Calculated properties

rev-vdW-DF2 gives the loss of one O atom from adsorbed HCHO to the Ru(10-11) surface, leaving CH$_{2}$* and O* (remark: this method missed its lab check) an activation barrier from the adsorbed reactant of 0.65 eV and an energy of the transition state relative to the gas-phase reactant of -1.29 eV. RPBE//rev-vdW-DF2 gives Mo(N(CH$_{3}$)$_{2}$)* → Mo* + N(CH$_{3}$)$_{2}$* on Mo(110) (remark: this method puts whole depositions too far uphill) a reaction energy (each species adsorbed separately) of -0.07 eV. rev-vdW-DF2 predicts that SiH$_{2}$N(C(CH$_{3}$)(NCH$_{3}$))(CH$_{3}$)* on Ni-terminated δ-Ni$_{2}$Si(100) (b < a < c setting) has a net Bader charge on the adsorbate of -0.05 e, a work function change on adsorption (one adsorbate per 1.05 nm²) of -1.40 eV and a highest harmonic wavenumber of the adsorbate of 3078 cm-1. ωB97M-V//PBE0-D3(BJ) gives the gas-phase reaction Ru(dmae)2 → Ru(dmae) + dmae (dmae: 2-dimethylaminoethoxo) (remark: not checked against measurements; a ground state's spin is unsure) a bond dissociation enthalpy at 298 K of 500.8 kJ/mol, a Gibbs energy of reaction at 298 K and 1 bar of 434 kJ/mol, a Gibbs energy of reaction at 500 K and 1 bar of 387 kJ/mol and a Gibbs energy of reaction at 700 K and 1 bar of 341 kJ/mol. LAK on r2SCAN geometries predicts that a Ga atom (bonded to 4 O and 1 H; to 4 O without the defect; 1.96 Å from the defect) at interstitial H (charge -1; as H on metal; nearest metals Zn at 1.6 Å, Ga at 2.0 Å, Zn at 3.0 Å, Zn at 3.1 Å and In at 3.2 Å) in reduced-density amorphous InGaZnO$_{4}$ (ρ = 5.53 g cm⁻³) (remark: such values missed their lab check; a learned potential made the glass; usually not the lowest form at this charge) has a quadrupole coupling C_Q of ⁷¹Ga of -23.6 MHz. GGA-PBEsol gives wurtzite AlN with Lu on 33.3% of the cation sites ((0001) film at -2% biaxial strain, one quasi-random Al32Lu16N48 cell, uniform polarization reversal through the layered hexagonal structure) (remark: not checked against measurements) a switching barrier of 420.7 meV per formula unit, an energy of the reversed state relative to the start, with the dopants left in place of 2.4 meV per formula unit and a spontaneous polarization (half the charge switched along c) of 120.0 μC/cm². rev-vdW-DF2 gives MoF on Si-terminated Mo$_{5}$Si$_{3}$(110) (remark: this method missed its lab check) a formation energy (against Mo(s), HF(g) and H2(g)) of -0.38 eV. ωB97M-V/SMD//B3LYP-D4 with 12 explicit outer waters predicts that [TiO(H$_{2}$O)$_{5}$]²⁺(aq) + H$_{4}$SiO$_{4}$(aq) ⇌ [Ti(H$_{3}$SiO$_{4}$)(OH)(H$_{2}$O)$_{4}$]²⁺(aq) + H$_{2}$O (ligand, in any protonation state: silicate) (remark: not checked against measurements, and ωB97M-V/SMD's mean absolute error on binding constants is 1.8 log units) has a log10 of the equilibrium constant at 25 °C of 2.6 and a standard Gibbs energy of reaction at 25 °C of -14.7 kJ/mol. ωB97X-D3(BJ) predicts that gaseous SiHCl2I⁺ (doublet, cation of: dichloroiodosilane) has a Si-H distance of 1.461 Å, a shortest Si-Cl distance (center to ligand) of 1.979 Å, a longest Si-Cl distance (center to ligand) of 2.001 Å, a Si-I distance of 2.553 Å, a Cl-Si-Cl angle of 116 degrees and a smallest Cl-Si-H angle of 115 degrees. r2SCAN+rVV10 predicts that an O atom (bonded to H and C) of intact adsorbed HCOOH on bare Ir(111) slab (adsorption density 0.98 nm⁻²) has a bond length O-H of 1.01 Å, a bond length O-C of 1.29 Å and a height above the adsorbate-free surface's top heavy atom of 3.0 Å. ωB97M-V/SMD//B3LYP-D4 with no outer waters gives the aqueous complexation of [Hg(NH$_{3}$)(H$_{2}$O)$_{5}$]²⁺ by NH$_{3}$ yielding [Hg(NH$_{3}$)$_{2}$(H$_{2}$O)$_{3}$]²⁺ + 2 H$_{2}$O (remark: this method missed its lab check; the method's mean absolute error on like measurements is 8.1 log units) a log10 of the binding constant at 25 °C of 12.1 and a standard Gibbs energy of reaction at 25 °C of -68.9 kJ/mol. r2SCAN+rVV10//rev-vdW-DF2 predicts that orthorhombic nickel monoboride (space group #63) (remark: not checked against measurements) has a harmonic enthalpy of formation at 298 K of -0.265 eV/atom. one-shot HSE06 on r2SCAN+rVV10 orbitals and geometries gives a free-standing (011) film of 8 cation layers cut from antipolar orthorhombic (Pbca) ZrO2 (indexed on a 10.1 × 5.3 × 5.1 Å cell, bare) (remark: not checked against measurements; the k-mesh can miss a band edge) an ionisation energy (mean of both faces) of 7.38 eV, an electron affinity (mean of both faces) of 2.04 eV and a computed band gap (counting any surface states) of 5.35 eV. scalar-relativistic CCSD(T) predicts that the F + Cs system (two neutral atoms in free space) (lowest-energy electronic solution found, vs. two non-interacting atoms) (remark: not checked against measurements) has an interaction energy (1.8 Å apart) of -2.713 eV and an interaction energy (2 Å apart) of -4.424 eV. r²SCAN gives the (100) surface of RhAl (space group Pm-3m) (17.9 Å slab, relaxed in the 1×1 cell, cut between atomic planes 1.49 Å apart, with Al outermost on one side and Rh on the other, on the side cut with Al outermost, for the outermost Al atom) (remark: r2SCAN probably overstates the clean faces' magnetism) an outward displacement from the bulk site of 0.00 Å, a lateral displacement from the bulk site of 0.00 Å, a Bader charge of 1.35 e, a shortest Al-Rh distance of 2.541 Å and an atomic magnetic moment of 0.08 μB. DD-r2SCAN predicts that the Hg$_{\mathrm{Ga}}$ defect in beta-gallium oxide (Ga sublattice position coordinated by 6 O atoms, mean separation 2.00 Å, total spin magnetization 1 μB (charge state 0), 0 μB (charge state -1)) (remark: the host also self-traps holes; such barriers missed their lab check, and real ones can be far lower) has a Marcus capture barrier (hole capture at charge -1) of 0.32 eV. LDA on PBEsol geometries predicts that randomly distributed substitutional Al on Ta sites in cubic tantalum (space group #229) (3.0 for every 100 atomic sites of the perfect crystal) has a density of states at the Fermi level of 1.2 states/(eV atom). HSE predicts that interstitial H next to interstitial H in HfO2 (space group Pca21) (in its lowest form at each charge) (remark: the pair may not be bound; not checked against measurements) has a transition level above the valence band top at a hydrostatic volume change of -1.5% (+2/0) of 3.845 eV, a transition level above the valence band top at a hydrostatic volume change of +1.5% (+2/0) of 3.819 eV, a transition level above the valence band top at -2% biaxial strain in the (001) plane (+2/0) of 3.859 eV, a transition level above the valence band top at +2% biaxial strain in the (001) plane (+2/0) of 3.777 eV, a transition level above the valence band top at -1% strain under uniaxial stress along [100] (+2/0) of 3.808 eV and a transition level above the valence band top at +1% strain under uniaxial stress along [100] (+2/0) of 3.844 eV. r²SCAN gives orthorhombic titanium disilicide (space group #70) (C54 cell with b < a < c, [001] tension with full relaxation of lateral and shear stresses) (remark: past the first instability in r2SCAN) a transverse strain (perpendicular to the load and to [100], at 25% tensile strain) of -3.5 %. HSE06-D3(BJ)//r2SCAN+rVV10 with a ωB97M-V cluster correction gives the etch step (*Ge)3GeF + HF(g) + HF(g) → (*Ge)2GeF2 + *GeH + HF(g) (HF breaking the Ge-Ge back bond, with a second HF as the proton's relay) on Ge(111) surface with each topmost Ge atom bonded to one H atom (simulation cell of 1.25 nm²) (remark: r2SCAN+rVV10 missed its lab check on barriers) an activation barrier (from the adsorbed state) of 2.46 eV, a transition-state energy (relative to the separated reactants) of 1.62 eV and a reverse barrier (from the adsorbed products) of 1.65 eV. r2SCAN on r2SCAN+rVV10 geometries predicts that a Br atom (bonded to Hf, and to Ti of the surface; one of 4 alike) of intact adsorbed HfBr4 on TiN(100) (clean surface) (adsorption density 0.86 nm⁻²) has a Bader charge of Br (ground state) of -0.65 e, a Bader charge of Br (with the core hole, counting its charge) of -0.03 e and an adsorbate's gain of Bader electrons with the core hole (which overstates the charge transfer) of 0.62. PBEsol + transition-state theory with an assumed prefactor gives the Si$_{\mathrm{i}}$ defect in cubic trimolybdenum silicide (space group #223) (remark: the same calculation in r2SCAN missed its lab check on diffusion in compounds; its lowest form is Si on Mo's site plus Mo interstitial; a lower path may exist; the path's top is no true saddle, so the barrier is a little low) a log10 of the defect's own diffusion coefficient in cm²/s at 300 °C of -6.9. r²SCAN predicts that P21/c ZrO$_{2}$ co-doped with 12.5% Al and 6.25% Ti on the cation sublattice, charge-compensated by vacancies on 3.12% of O sites (cell and ions relaxed to zero stress, single Zr$_{26}$Al$_{4}$Ti$_{2}$O$_{62}$ SQS cell) (remark: not checked against measurements) has a mean optical permittivity of 4.65. ωB97M-V//ωB97X-D3(BJ) predicts that the gas-phase dissociative ionization e⁻ + CH2=CMeCOOMe → CH3C(CH2)C(O)OCH2 + H⁺ + 2 e⁻ (parent molecule: methyl methacrylate) (remark: a structure keeps a stray imaginary mode) has a thermochemical threshold energy at 0 K of 17.63 eV.